{"compound": "tetragonal Ni5GaP", "space_group": "P4/mmm", "system": "(100) plane strained biaxially by +0.8%", "method": "DFT-r2SCAN", "density of states within about 0.2 eV of the Fermi level [states/eV per atom]": 0.172, "energy relative to the unstrained cell [meV/atom]": 1.378, "mean in-plane stress, positive in tension [GPa]": 2.387}